1. MgHgPbSnTe4 in P2/m: MACE-MPA-0 (machine-learned potential) average volume per atom 31.2 Å3/atom
2. NiTaTiGe5 in P4/mmm: TM mean density of states in a window of roughly ±0.2 eV centred on E_F 0.578 states/eV per atom
3. PtPd2NiGe4 in Pm: SOGGA11 ΔE_f -0.52 eV per atom
4. C6H8I4Hg2N2 in P-1: SCAN+rVV10 computed E_g 2.40 eV
5. C11b AlCr2, pressure: 4 GPa: GW (G0W0@PBEsol) mean density of states in a window of roughly ±0.2 eV centred on E_F 0.830 states/eV per atom, avg. Fermi velocity v_F 2.734 10⁵ m/s
6. Mg4SiGeO8 in F-43m, -0.75% biaxial strain in the (001) plane: HSE12s computed smallest direct gap 6.508 eV
7. Rb2KCs3S6 in Imm2: GGA-PBEsol ΔE_f -0.96 eV per atom
8. PdWSi in Pnma: DFT-LDA mean density of states in a window of roughly ±0.4 eV centred on E_F 0.605 states/eV per atom
9. Ni8Nb in I4/mmm: r²SCAN (remark: doubtful: it includes the strain energy of another functional's geometry) ΔE_f -0.10 eV per atom
10. Rb2GeBr4 in I4/mmm, on the lattice of Cs2GeBr4: HSE computed smallest direct gap 1.869 eV
11. CoNi3Al4 in Pmmm, +2% biaxial strain in the (100) plane, other dimensions held: MEAM (force field) ΔE vs. the undeformed cell 9.866 meV atom⁻¹, ⟨σ_∥⟩ (tension positive) 6.296 GPa
12. CoLaBa2O6 in Fm-3m: AM05 net magnetization 0.20 μ_B/atom
13. Na3NbSe2Te2 in Fmm2: r²SCAN average volume per atom 29.5 Å3/atom
14. Bi6Y5La in C2/m, -1.6% strain applied along the [100] axis: r²SCAN average volume per atom 32.2 Å3/atom
15. In4RhLa2Si2 in I4/mmm: GGA-PBEsol bulk elastic modulus 79 GPa
16. PbCu7 in I4/mmm: HISS (remark: doubtful: it relaxed to a cell whose proportions differ from the given one's by over 8%) computed E_g 0.00 eV
17. AgYS2O8 in C2/m: MACE-MPA-0 (machine-learned potential) (remark: doubtful: it relaxed to a cell whose proportions differ from the given one's by over 8%) ΔE_f -1.93 eV per atom
18. MgMn4Se2Te3 in I-4m2: HSE net magnetization 2.00 μ_B/atom
19. Ir3GaGe2 in P6/mmm, on the lattice of Co3GaGe2: HSE computed E_g 0.00 eV
20. Sb4Te3 in R-3m, -3% uniaxial strain along [11-20]: r²SCAN average volume per atom 33.3 Å3/atom
21. Hg4FeHf in F-43m: HSE net magnetization 0.32 μ_B/atom
22. Zr2Sc3N4 in R-3m: r2SCAN+SOC average volume per atom 13.2 Å3/atom
23. Sc3SbSe2Te4 in Pm: rev-vdW-DF2 computed E_g 0.52 eV
24. AlB4N5 in Imm2: RPA@r2SCAN ΔE_f -1.15 eV per atom
25. In2Si5 in R-3m: GGA-PBEsol (remark: doubtful) mean density of states in a window of roughly ±0.2 eV centred on E_F 0.364 states/eV per atom
26. Cd5NiO6 in P31m: SevenNet-l3i5 (machine-learned potential) bulk elastic modulus 102 GPa
27. NiCo8Ag2 in C2/m: PET-OMat-S (machine-learned potential) (remark: without LO-TO splitting) maximum zone-center phonon frequency (no LO-TO splitting) 273 cm⁻¹
28. Ga4AgCuNi6 in I4/mmm: HSE average volume per atom 12.2 Å3/atom
29. Sc5SeP4 in R-3m: HSE computed E_g 0.00 eV
30. GeSb2S4 in I-4m2: GGA-PBEsol ΔE_f -0.21 eV per atom
31. V3Cr3Ge2 in R32, +1.6% biaxial strain in the (0001) plane, other dimensions held: optB88-vdW mean density of states in a window of roughly ±0.2 eV centred on E_F 0.543 states/eV per atom
32. InPd6Sb in P4/mmm: HSE mean density of states in a window of roughly ±0.2 eV centred on E_F 0.134 states/eV per atom